crystal & case & theory & remark & result \\
\hline
Ir(111) (clean surface) & C atom (bonded to 3 H and C; one of 8 alike) of intact adsorbed Ti(OiPr)4, θ = 0.63 nm⁻² & RPBE ΔSCF on r²SCAN+rVV10 geometries & not checked against measurements & core-level C 1s binding-energy shift (relative to C bonded to 3 H and C in gaseous Ti(OiPr)4, after adding the adsorbate-free surface's work function) 0.01 eV \\
bare cubic TaN(100), distorted & C atom (bonded to H and 2 C; one of 4 alike) of intact adsorbed benzotriazole, coverage 0.65 per nm² & r²SCAN ΔSCF on r²SCAN+rVV10 geometries & not checked against measurements; the thin slab distorts; the surface is metastable, as it has a lower form; the slab is probably too thin, so it may be 0.4 eV off & core-level C 1s binding-energy shift (relative to C bonded to H and 2 C in gaseous benzotriazole, a mean over 4 such atoms, after adding the adsorbate-free surface's work function) -2.39 eV; initial-state part of the C 1s shift (relative to C bonded to H and 2 C in gaseous benzotriazole, a mean over 4 such atoms, after adding the adsorbate-free surface's work function) -0.27 eV; final-state (screening) part of the C 1s shift (relative to C bonded to H and 2 C in gaseous benzotriazole, a mean over 4 such atoms, after adding the adsorbate-free surface's work function) -2.12 eV \\
SiO$_2$ layer on the 4H-SiC(1$\bar{1}$00) surface & C atom (bonded to 4 Si at 1.84 to 1.93 Å; 2.1 Å from the defect's centre; 2.9 Å into the 4H-SiC from the interface) at interstitial H (charge -1; 1.7 Å into the 4H-SiC from the interface) in a stack & HSE06 ΔSCF & atoms' shifts narrowly missed their lab check; one small model of the interface & core-level C 1s binding-energy shift (relative to the mean line inside the 4H-SiC without the defect) -0.48 eV \\
hydroxylated m-HfO$_2$($\bar{1}$11) with terminal and bridging OH coverages of 2.3 and 2.3 nm⁻² & C atom (in C11H19O2; bonded to 4 C; one of 2 alike) of reacted 2,2,6,6-tetramethyl-3,5-heptanedione (enol) (split into C11H19O2 (on Hf) and H (on O)), θ = 0.57 nm⁻² & PBEsol ΔSCF on r²SCAN+rVV10 geometries & not checked against measurements; other products may be lower & core-level C 1s binding-energy shift (relative to C bonded to 4 C in gaseous Hthd, a mean over 2 such atoms) -0.35 eV \\
clean amorphous InGaZnO$_4$ & C atom (bonded to 3 H and Si; C-Si 1.86 Å; one of 5 alike) of intact adsorbed SiMe3(NHSiMe3), θ = 0.86 nm⁻² & r²SCAN ΔSCF on r²SCAN+rVV10 geometries & not checked against measurements; one small patch, and a learned potential made the glass; a bond of the surface opens & core-level C 1s binding-energy shift (relative to C bonded to 3 H and Si in gaseous SiMe3(NHSiMe3)) 0.36 eV \\
amorphous SiO$_2$ with a surface OH density of 4.1 nm⁻² & C atom (in a molecule with no bond to the surface; bonded to 3 H and N; one of 4 alike) of intact adsorbed SiMe2(NMe2)2, θ = 0.69 nm⁻² & HSE06 ΔSCF on r²SCAN+rVV10 geometries & not checked against measurements; one small patch, and a learned potential made the glass; the surface is metastable, as it has a lower form & core-level C 1s binding-energy shift (relative to C bonded to 3 H and N in gaseous SiMe2(NMe2)2) 0.40 eV \\
4H-carborundum & Mg$_{Si}$–V$_{C}$ complex, 4H polytype, charge -2, on the C site with 4 Si at 1.88 to 1.90 Å and the Si site with 4 C at 1.88 to 1.89 Å, atom: C with 3 Si at 1.81 to 1.82 Å and 1 Mg at 2.10 Å, 2.1 Å from the defect & r²SCAN ΔSCF & such values missed their lab check & core-level C 1s binding-energy shift (relative to the same site in the perfect crystal) -1.95 eV; core-level C 1s binding-energy shift (relative to the mean over C's sites in the perfect crystal) -1.98 eV; initial-state part of the C 1s shift (relative to the same site in the perfect crystal) -1.90 eV; final-state (screening) part of the C 1s shift (relative to the same site in the perfect crystal) -0.05 eV \\
bare Mo(110) & C atom (bonded to 3 H and C; one of 4 alike) of intact adsorbed Zr(NEtMe)4, coverage 0.65 per nm² & RPBE ΔSCF on r²SCAN+rVV10 geometries & not checked against measurements; a charge-transfer final state, so the main line may lie higher & core-level C 1s binding-energy shift (relative to C bonded to 3 H and C in gaseous Zr(NEtMe)4, after adding the adsorbate-free surface's work function) -0.18 eV \\
clean (10$\bar{1}$0)-oriented AlN surface & C atom (bonded to 2 H, N and C; C-N 1.45 Å, C-C 1.53 Å; one of 3 alike) of intact adsorbed Hf(NEtMe)4, θ = 0.59 nm⁻² & r²SCAN ΔSCF on r²SCAN+rVV10 geometries & not checked against measurements; partly dissociated, with a bond stretched by over 18%; at best metastable, as a reacted form is lower & core-level C 1s binding-energy shift (relative to C bonded to 2 H, N and C in gaseous Hf(NEtMe)4) 0.18 eV; initial-state part of the C 1s shift (relative to C bonded to 2 H, N and C in gaseous Hf(NEtMe)4) 1.11 eV; final-state (screening) part of the C 1s shift (relative to C bonded to 2 H, N and C in gaseous Hf(NEtMe)4) -0.93 eV \\
hydroxylated (0001) surface of wurtzite ZnO with 5.6 bridging OH groups per nm² & C atom (bonded to H, 2 C and Hf) of intact adsorbed HfCp(NMe2)3, θ = 0.92 nm⁻² & r²SCAN ΔSCF on r²SCAN+rVV10 geometries & not checked against measurements; the slab has an unscreened polarization field; partly dissociated, with a bond stretched by over 18%; a bond of the surface opens & core-level C 1s binding-energy shift (relative to C bonded to H, 2 C and Hf in gaseous HfCp(NMe2)3) -3.64 eV; initial-state part of the C 1s shift (relative to C bonded to H, 2 C and Hf in gaseous HfCp(NMe2)3) -2.44 eV; final-state (screening) part of the C 1s shift (relative to C bonded to H, 2 C and Hf in gaseous HfCp(NMe2)3) -1.20 eV \\
Ru(0001), with a full layer of H in fcc hollows & C atom (in C8H23N2Si; bonded to 2 H, N and C; C-N 1.50 Å, C-C 1.51 Å; one of 2 alike) of reacted SiH2(NEt2)2 (turned into C8H23N2Si (with H from the slab, on Ru)), coverage 0.63 per nm² & PBEsol ΔSCF on r²SCAN+rVV10 geometries & not checked against measurements; other products may be lower & core-level C 1s binding-energy shift (relative to C bonded to 2 H, N and C in gaseous SiH2(NEt2)2, after adding the adsorbate-free surface's work function) 0.39 eV \\
fluorinated anatase TiO$_2$ (101) with 5.2 terminal F per nm² plus 5.2 bridging F per nm² & C atom (bonded to H, O and 2 C) of intact adsorbed iPrOH, θ = 0.86 nm⁻² & PBEsol ΔSCF on r²SCAN+rVV10 geometries & not checked against measurements & core-level C 1s binding-energy shift (relative to C bonded to H, O and 2 C in gaseous iPrOH) 0.45 eV \\
hydroxylated (0001) surface of α-Al$_2$O$_3$ with a bridging OH density of 15.3 nm⁻² & C atom (in a molecule with no bond to the surface; bonded to H, 2 C and Ru; one of 4 alike) of intact adsorbed tricarbonyl(1,3-cyclohexadiene)ruthenium, θ = 0.73 nm⁻² & PBEsol ΔSCF on r²SCAN+rVV10 geometries & not checked against measurements & core-level C 1s binding-energy shift (relative to C bonded to H, 2 C and Ru in gaseous Ru(chd)(CO)3, a mean over 4 such atoms) -1.26 eV \\
clean ($\bar{1}$11) face of ZrO$_2$ in the monoclinic phase & C atom (bonded to 3 H and C; one of 2 alike) of intact adsorbed acetylacetone (enol), θ = 0.75 nm⁻² & PBEsol ΔSCF on r²SCAN+rVV10 geometries & not checked against measurements; at best metastable, as a reacted form is lower & core-level C 1s binding-energy shift (relative to C bonded to 3 H and C in gaseous Hacac, a mean over 2 such atoms) -1.21 eV \\
gaseous N,N'-dimethylacetamidine (HMe-amd) & C atom (bonded to 3 H and N; the lower in binding energy of 2 such), gas phase, single molecule & all-electron r²SCAN ΔSCF on r²SCAN+rVV10 geometries & - & core-level C 1s binding-energy shift (relative to C bonded to 4 H in gaseous CH4) 0.00 eV \\
Ge(100)-(2×1), with one SH and one H on each dimer, and every SH on the same side of the row & C atom (in C2H6In; bonded to 3 H and In; one of 2 alike) of the adsorbed product of the step S-H* + InMe3 → S-InMe2* + CH4, coverage 0.78 per nm² & PBEsol ΔSCF on r²SCAN+rVV10 geometries & not checked against measurements; the product may have lower forms & core-level C 1s binding-energy shift (relative to C bonded to 3 H and In in gaseous InMe3) -0.84 eV \\
hydroxyl-terminated beta-Ga$_2$O$_3$ (010) surface carrying 5.8 OH/nm² at terminal sites and 5.8 OH/nm² at bridging sites & C atom (in C2H5O; bonded to 3 H and C) of the adsorbed product of the step OH* + EtOH → OEt* + H2O, θ = 0.73 nm⁻² & HSE06 ΔSCF on r²SCAN+rVV10 geometries & not checked against measurements; the product may have lower forms & core-level C 1s binding-energy shift (relative to C bonded to 3 H and C in gaseous EtOH) -1.05 eV \\
bare C54-TiSi2(001) & C atom (in C3H8N; bonded to 2 H, N and C) of reacted Ti(NEtMe)4 (split into C9H24N3Ti (on Si and Ti) and C3H8N (on Ti)), coverage 0.64 per nm² & PBEsol ΔSCF on r²SCAN+rVV10 geometries & not checked against measurements; the thin slab distorts; the surface is metastable, as it has a lower form; other products may be lower & core-level C 1s binding-energy shift (relative to C bonded to 2 H, N and C in gaseous Ti(NEtMe)4, after adding the adsorbate-free surface's work function) -1.42 eV \\
bare hexagonal La2O3(0001) & C atom (in C4F3; bonded to 2 C and F) of reacted hexafluorobutadiene (split into 3 × F (on La) and C4F3 (on La and O)), coverage 0.83 per nm² & PBEsol ΔSCF on r²SCAN+rVV10 geometries & not checked against measurements; other products may be lower; a little less sure, as it converged slowly & core-level C 1s binding-energy shift (relative to C bonded to 2 C and F in gaseous C4F6) -1.86 eV \\
Si$_{0.5}$Ge$_{0.5}$(100)(2×1) surface with one chlorine atom bonded to each end of every dimer & C atom (in C4H10Ga; bonded to 3 H and C; one of 2 alike) of reacted GaEt3 (split into C4H10ClGa (with Cl from the slab, on Cl) and C2H5 (on Ge)), θ = 0.82 nm⁻² & HSE06 ΔSCF on r²SCAN+rVV10 geometries & not checked against measurements; one random arrangement of the alloy; other products may be lower & core-level C 1s binding-energy shift (relative to C bonded to 3 H and C in gaseous GaEt3) -0.25 eV \\
bare RuAl(110) & C atom (bonded to 3 H and Si; one of 3 alike) of intact adsorbed SiMe3(OMe), coverage 1.00 per nm² & r²SCAN ΔSCF on r²SCAN+rVV10 geometries & not checked against measurements; at best metastable, as a reacted form is lower; the hole is probably overscreened in this small cell; a charge-transfer final state, so the main line may lie higher & core-level C 1s binding-energy shift (relative to C bonded to 3 H and Si in gaseous SiMe3(OMe), after adding the adsorbate-free surface's work function) 0.24 eV \\
Al(111) (clean surface) & C atom (bonded to 3 H and N; one of 2 alike) of intact adsorbed SiH3(NMe2), θ = 0.91 nm⁻² & r²SCAN ΔSCF on r²SCAN+rVV10 geometries & not checked against measurements; the hole is probably overscreened in this small cell & core-level C 1s binding-energy shift (relative to C bonded to 3 H and N in gaseous SiH3(NMe2), after adding the adsorbate-free surface's work function) -0.95 eV; final-state (screening) part of the C 1s shift (relative to C bonded to 3 H and N in gaseous SiH3(NMe2), after adding the adsorbate-free surface's work function) -2.31 eV \\
Si(100)-(2×1), with one OH and one H on each dimer, and every OH on the same side of the row & C atom (in a molecule with no bond to the surface; bonded to 2 H, N and C; one of 3 alike) of intact adsorbed NEt3, coverage 0.85 per nm² & r²SCAN ΔSCF on r²SCAN+rVV10 geometries & not checked against measurements; the surface is metastable, as it has a lower form & core-level C 1s binding-energy shift (relative to C bonded to 2 H, N and C in gaseous NEt3) -0.55 eV; initial-state part of the C 1s shift (relative to C bonded to 2 H, N and C in gaseous NEt3) 0.55 eV; final-state (screening) part of the C 1s shift (relative to C bonded to 2 H, N and C in gaseous NEt3) -1.10 eV \\
clean (111)-oriented Cu$_2$O surface & C atom (bonded to 3 C and Ru; one of 2 alike) of intact adsorbed Ru(EtCp)2, θ = 0.81 nm⁻² & r²SCAN ΔSCF on r²SCAN+rVV10 geometries & not checked against measurements; another termination may be more stable; the surface is metastable, as it has a lower form; less sure, as electrons probably drifted into a level that the hole pulls down & core-level C 1s binding-energy shift (relative to C bonded to 3 C and Ru in gaseous Ru(EtCp)2) 0.27 eV; final-state (screening) part of the C 1s shift (relative to C bonded to 3 C and Ru in gaseous Ru(EtCp)2) -1.12 eV \\